[r²SCAN] amorphous oxide of In and Ga in the atomic ratio 2:1, O atom (bonded to 2 In and 2 Ga; 3.33 Å from the defect) at an O vacancy holding one H (charge +1; as H on metal; the missing O was bonded to 4 In; nearest metals In at 2.1 Å, In at 2.1 Å, In at 2.4 Å, In at 2.5 Å and Ga at 3.4 Å) (remark: not checked against measurements; a learned potential made the glass; without the cell's charged background, about 0.2 eV higher per unit of positive charge; with the core hole its sign may differ): initial-state oxygen 1s core-electron binding energy minus its mean value in the film without defects = 0.12 eV, initial-state O 1s core-level binding energy shift relative to the same atom in the defect-free structure = 0.06 eV
[r²SCAN] amorphous In-Ga-Zn oxide (In:Ga:Zn = 2:3:1), O vacancy holding two H (charge 0) (remark: not checked against measurements; a learned potential made the glass; with the core hole its sign may differ; some sites include a lasting rearrangement of the glass): initial-state ΔEB(O 1s) (mean for the defect's O neighbors within 4 Å, referenced to the same atoms in the defect-free cell, averaged over 8 sites) = 0.00 eV, initial-state O 1s binding energy shift (averaged over O atoms within 4 Å of the defect, relative to the same atoms in the defect-free structure, minimum of 8 sites) = -0.06 eV, O 1s core-level shift ΔEB in the initial-state approximation, averaged over all O within 4 Å of the defect and referenced to those atoms without the defect (highest value among 8 sites) = 0.15 eV, O 1s initial-state core-level shift, 1σ across 8 sites, per-site mean over O within 4 Å of the defect, relative to the same atoms without the defect = 0.07 eV
[r²SCAN] amorphous oxide of In and Ga in the atomic ratio 1:5, O atom (neighbours Ga at 1.96 Å (which has 4 O), Ga at 1.97 Å (4 O), In at 2.18 Å (5 O), In at 2.38 Å (6 O); 2.25 Å from the defect) at an O vacancy (charge +2; the missing O was bonded to 1 In and 2 Ga; nearest metals Ga at 2.1 Å, In at 2.3 Å, Ga at 3.1 Å, Ga at 3.5 Å and In at 3.6 Å) (remark: not checked against measurements; a learned potential made the glass; without the cell's charged background, about 0.2 eV higher per unit of positive charge; with the core hole its sign may differ): initial-state oxygen 1s core-electron binding energy minus its mean value in the film without defects = 1.49 eV, initial-state O 1s core-level binding energy shift relative to the same atom in the defect-free structure = 1.59 eV
[r²SCAN] amorphous oxide of In and Zn in the atomic ratio 2:1, O atom (bonded to 1 In and 3 Zn; 3.06 Å from the defect) at interstitial H (charge -1; as H on metal; nearest metals Zn at 1.6 Å, Zn at 1.8 Å, Zn at 2.9 Å, In at 2.9 Å and In at 3.1 Å) (remark: not checked against measurements; a learned potential made the glass; usually not the lowest form at this charge; without the cell's charged background, about 0.2 eV higher per unit of positive charge; with the core hole its sign may differ): initial-state oxygen 1s core-electron binding energy minus its mean value in the film without defects = 0.03 eV, initial-state O 1s core-level binding energy shift relative to the same atom in the defect-free structure = -0.14 eV
[r²SCAN] amorphous oxide of Ga and Zn in the atomic ratio 1:2, O atom (bonded to 4 Zn; 3.72 Å from the defect) at an O vacancy with one H 3.9 Å away (charge -1; as H on metal; the missing O was bonded to 1 Ga and 3 Zn; the metals nearest to the vacant site are Zn at 1.5 Å, Zn at 1.6 Å, Zn at 1.8 Å, Zn at 2.0 Å and Zn at 3.3 Å) (remark: not checked against measurements; a learned potential made the glass; metals trap two of the electrons, and in HSE06 such forms are almost never as stable as charge +1; without the cell's charged background, about 0.2 eV higher per unit of positive charge; with the core hole its sign may differ): initial-state oxygen 1s core-electron binding energy minus its mean value in the film without defects = 0.13 eV, initial-state O 1s core-level binding energy shift relative to the same atom in the defect-free structure = -0.06 eV
[r²SCAN] amorphous InGaZnO_x (In/Ga/Zn molar ratio 3/2/1), O atom (bonded to 2 In and 1 Ga; 2.59 Å from the defect) at an O vacancy holding one H (charge +1; as H on metal; the missing O was bonded to 1 In, 2 Ga and 1 Zn; nearest metals Ga at 1.9 Å, In at 2.4 Å, Zn at 2.5 Å, Ga at 2.6 Å and Ga at 3.5 Å) (remark: not checked against measurements; a learned potential made the glass; without the cell's charged background, about 0.2 eV higher per unit of positive charge; with the core hole its sign may differ): initial-state oxygen 1s core-electron binding energy minus its mean value in the film without defects = 0.39 eV, initial-state O 1s core-level binding energy shift relative to the same atom in the defect-free structure = 0.50 eV
[r²SCAN] amorphous InGaZnO_x (In/Ga/Zn molar ratio 1/3/6), O atom (bonded to 1 Ga and 3 Zn; 2.83 Å from the defect) at an O vacancy holding one H (charge -1; as H on metal; the missing O was bonded to 2 Ga and 2 Zn; nearest metals Zn at 1.8 Å, Zn at 2.2 Å, Ga at 2.7 Å, Ga at 3.1 Å and Ga at 3.4 Å) (remark: not checked against measurements; a learned potential made the glass; it may ionize in a larger cell; metals trap two of the electrons, and in HSE06 such forms are almost never as stable as charge +1; without the cell's charged background, about 0.2 eV higher per unit of positive charge; with the core hole its sign may differ): initial-state oxygen 1s core-electron binding energy minus its mean value in the film without defects = -0.23 eV, initial-state O 1s core-level binding energy shift relative to the same atom in the defect-free structure = -0.19 eV
[r²SCAN] InGaZnO4 (amorphous, quench rate = 3 K/ps), O atom (bonded to 2 Ga and 1 Zn; 2.87 Å from the defect) at interstitial H (charge +1; as a hydroxyl; nearest metals Ga at 2.3 Å, Ga at 2.6 Å, In at 2.8 Å, Zn at 2.9 Å and In at 3.0 Å) (remark: not checked against measurements; a learned potential made the glass; includes a lasting rearrangement of the glass; without the cell's charged background, about 0.2 eV higher per unit of positive charge; with the core hole its sign may differ): initial-state oxygen 1s core-electron binding energy minus its mean value in the film without defects = -0.26 eV, initial-state O 1s core-level binding energy shift relative to the same atom in the defect-free structure = -0.65 eV
[r²SCAN] amorphous InGaZnO_x (In/Ga/Zn molar ratio 1/4/1), O atom (bonded to 3 Ga; 2.74 Å from the defect) at an O vacancy holding one H (charge -1; as H on metal; the missing O was bonded to 2 Ga and 1 Zn; nearest metals Zn at 1.6 Å, Ga at 1.7 Å, Ga at 1.9 Å, Ga at 3.2 Å and Ga at 3.2 Å) (remark: not checked against measurements; a learned potential made the glass; metals trap two of the electrons, and in HSE06 such forms are almost never as stable as charge +1; without the cell's charged background, about 0.2 eV higher per unit of positive charge; with the core hole its sign may differ): initial-state oxygen 1s core-electron binding energy minus its mean value in the film without defects = 0.36 eV, initial-state O 1s core-level binding energy shift relative to the same atom in the defect-free structure = -0.22 eV
[r²SCAN] amorphous oxide of In and Zn in the atomic ratio 1:3, O atom (bonded to 1 In and 3 Zn; 2.95 Å from the defect) at two interstitial H from a split H2 (charge 0; as one H on metal and a hydroxyl; the metals nearest to either H are Zn at 1.6 Å, Zn at 1.7 Å, Zn at 2.5 Å, Zn at 2.5 Å and In at 2.7 Å) (remark: not checked against measurements; a learned potential made the glass; includes a lasting rearrangement of the glass; with the core hole its sign may differ): initial-state oxygen 1s core-electron binding energy minus its mean value in the film without defects = -0.48 eV, initial-state O 1s core-level binding energy shift relative to the same atom in the defect-free structure = -0.14 eV
[r²SCAN] amorphous InGaZnO_x (In/Ga/Zn molar ratio 4/1/1), O atom (neighbours Zn at 1.89 Å (which has 4 O), Zn at 1.96 Å (5 O), In at 1.98 Å (5 O); 2.5 Å from the defect) at an O vacancy with one H 3.7 Å away (charge -1; as H on metal; the missing O was bonded to 4 In; the metals nearest to the vacant site are Ga at 1.7 Å, In at 1.7 Å, In at 1.8 Å, In at 3.2 Å and Zn at 3.6 Å) (remark: not checked against measurements; a learned potential made the glass; it may ionize in a larger cell; metals trap two of the electrons, and in HSE06 such forms are almost never as stable as charge +1; without the cell's charged background, about 0.2 eV higher per unit of positive charge; with the core hole its sign may differ): initial-state oxygen 1s core-electron binding energy minus its mean value in the film without defects = -0.67 eV, initial-state O 1s core-level binding energy shift relative to the same atom in the defect-free structure = -0.72 eV
[r²SCAN] amorphous oxide of Ga and Zn in the atomic ratio 1:5, O atom (neighbours Zn at 1.94 Å (which has 4 O), Zn at 1.95 Å (4 O), Zn at 1.97 Å (4 O), Zn at 2.09 Å (4 O); 2.63 Å from the defect) at interstitial H (charge -1; as H on metal; nearest metals Zn at 1.8 Å, Zn at 1.8 Å, Zn at 2.6 Å, Zn at 2.8 Å and Zn at 2.8 Å) (remark: not checked against measurements; a learned potential made the glass; usually not the lowest form at this charge; without the cell's charged background, about 0.2 eV higher per unit of positive charge; with the core hole its sign may differ): initial-state oxygen 1s core-electron binding energy minus its mean value in the film without defects = -0.61 eV, initial-state O 1s core-level binding energy shift relative to the same atom in the defect-free structure = -0.37 eV
[r²SCAN] amorphous oxide of Ga and Zn in the atomic ratio 1:1, O atom (bonded to 2 Ga and 2 Zn; 3.83 Å from the defect) at interstitial H (charge -1; as a hydroxyl; nearest metals Zn at 2.2 Å, Ga at 2.5 Å, Zn at 2.5 Å, Zn at 2.7 Å and Ga at 3.0 Å) (remark: not checked against measurements; a learned potential made the glass; metals trap two of the electrons; without the cell's charged background, about 0.2 eV higher per unit of positive charge; with the core hole its sign may differ): initial-state oxygen 1s core-electron binding energy minus its mean value in the film without defects = -0.15 eV, initial-state O 1s core-level binding energy shift relative to the same atom in the defect-free structure = -0.11 eV
[r²SCAN] amorphous In-Ga-Zn oxide (In:Ga:Zn = 1:1:4), O atom (neighbours Zn at 1.96 Å (which has 4 O), In at 2.09 Å (4 O), In at 2.12 Å (4 O), Zn at 2.45 Å (4 O); 2.56 Å from the defect) at an O vacancy holding one H (charge +1; as H on metal; the missing O was bonded to 1 In, 1 Ga and 2 Zn; nearest metals Ga at 1.8 Å, Zn at 2.0 Å, In at 2.5 Å, Zn at 2.6 Å and Ga at 3.2 Å) (remark: not checked against measurements; a learned potential made the glass; without the cell's charged background, about 0.2 eV higher per unit of positive charge; with the core hole its sign may differ): initial-state oxygen 1s core-electron binding energy minus its mean value in the film without defects = 1.22 eV, initial-state O 1s core-level binding energy shift relative to the same atom in the defect-free structure = 0.42 eV
[r²SCAN] amorphous In-Zn oxide (In:Zn = 1:5), O atom (bonded to 3 In and 1 Zn; 3.13 Å from the defect) at an O vacancy holding one H (charge -1; as H on metal; the missing O was bonded to 2 In and 2 Zn; nearest metals Zn at 1.8 Å, In at 2.3 Å, In at 2.4 Å, Zn at 2.7 Å and Zn at 3.6 Å) (remark: not checked against measurements; a learned potential made the glass; it may ionize in a larger cell; metals trap two of the electrons, and in HSE06 such forms are almost never as stable as charge +1; without the cell's charged background, about 0.2 eV higher per unit of positive charge; with the core hole its sign may differ): initial-state oxygen 1s core-electron binding energy minus its mean value in the film without defects = 0.27 eV, initial-state O 1s core-level binding energy shift relative to the same atom in the defect-free structure = -0.05 eV
[r²SCAN] am-Ga2O3, O atom (bonded to 3 Ga; 2.84 Å from the defect) at an O vacancy (charge +2; the missing O was bonded to 4 Ga; nearest metals Ga at 2.0 Å, Ga at 2.1 Å, Ga at 2.5 Å, Ga at 2.7 Å and Ga at 3.1 Å) (remark: not checked against measurements; a learned potential made the glass; without the cell's charged background, about 0.2 eV higher per unit of positive charge; with the core hole its sign may differ): initial-state oxygen 1s core-electron binding energy minus its mean value in the film without defects = -0.03 eV, initial-state O 1s core-level binding energy shift relative to the same atom in the defect-free structure = 0.21 eV
[r²SCAN] amorphous oxide of In and Zn in the atomic ratio 5:1, O atom (bonded to 3 In and 1 Zn; to 2 In and 1 Zn without the defect; 3.17 Å from the defect) at interstitial H (charge -1; as a hydroxyl; nearest metals Zn at 2.4 Å, Zn at 2.4 Å, Zn at 2.5 Å, In at 2.5 Å and In at 3.1 Å) (remark: not checked against measurements; a learned potential made the glass; metals trap two of the electrons, and in HSE06 such forms are almost never as stable as charge +1; includes a lasting rearrangement of the glass; without the cell's charged background, about 0.2 eV higher per unit of positive charge; with the core hole its sign may differ): initial-state oxygen 1s core-electron binding energy minus its mean value in the film without defects = -0.24 eV, initial-state O 1s core-level binding energy shift relative to the same atom in the defect-free structure = 0.46 eV
[r²SCAN] amorphous In-Ga oxide (In:Ga = 3:1), O atom (bonded to 3 In and 1 Ga; 3.69 Å from the defect) at interstitial H (charge +1; as a hydroxyl; nearest metals Ga at 2.4 Å, In at 2.6 Å, In at 2.7 Å, In at 3.4 Å and In at 3.6 Å) (remark: not checked against measurements; a learned potential made the glass; without the cell's charged background, about 0.2 eV higher per unit of positive charge; with the core hole its sign may differ): initial-state oxygen 1s core-electron binding energy minus its mean value in the film without defects = 0.03 eV, initial-state O 1s core-level binding energy shift relative to the same atom in the defect-free structure = 0.03 eV
[r²SCAN] amorphous oxide of Ga and Zn in the atomic ratio 2:1, O atom (bonded to 2 Ga and 2 Zn; 3.64 Å from the defect) at interstitial H (charge -1; as H on metal; nearest metals Ga at 1.6 Å, Zn at 2.1 Å, Zn at 2.8 Å, Ga at 2.9 Å and Zn at 3.5 Å) (remark: not checked against measurements; a learned potential made the glass; usually not the lowest form at this charge; includes a lasting rearrangement of the glass; without the cell's charged background, about 0.2 eV higher per unit of positive charge; with the core hole its sign may differ): initial-state oxygen 1s core-electron binding energy minus its mean value in the film without defects = 0.14 eV, initial-state O 1s core-level binding energy shift relative to the same atom in the defect-free structure = -0.20 eV
[r²SCAN] amorphous oxide of Ga and Zn in the atomic ratio 5:1, O atom (bonded to 2 Ga and 1 Zn; 3.01 Å from the defect) at an O vacancy holding one H (charge -1; as H on metal; the missing O was bonded to 3 Ga; nearest metals Ga at 1.5 Å, Ga at 1.5 Å, Ga at 1.8 Å, Ga at 3.3 Å and Ga at 3.5 Å) (remark: not checked against measurements; a learned potential made the glass; metals trap two of the electrons; without the cell's charged background, about 0.2 eV higher per unit of positive charge; with the core hole its sign may differ): initial-state oxygen 1s core-electron binding energy minus its mean value in the film without defects = 0.21 eV, initial-state O 1s core-level binding energy shift relative to the same atom in the defect-free structure = -0.06 eV
[r²SCAN] amorphous InGaZnO_x (In/Ga/Zn molar ratio 2/1/3), O atom (of a hydroxyl; neighbours Ga at 2.04 Å (which has 5 O), Zn at 2.17 Å (6 O), In at 2.36 Å (5 O); H at 0.972 Å; 0.97 Å from the defect) at interstitial H (charge +1; as a hydroxyl; nearest metals Ga at 2.5 Å, In at 2.5 Å, Ga at 2.8 Å, Zn at 2.9 Å and In at 2.9 Å) (remark: not checked against measurements; a learned potential made the glass; without the cell's charged background, about 0.2 eV higher per unit of positive charge; with the core hole its sign may differ): initial-state oxygen 1s core-electron binding energy minus its mean value in the film without defects = 0.95 eV, initial-state O 1s core-level binding energy shift relative to the same atom in the defect-free structure = 1.25 eV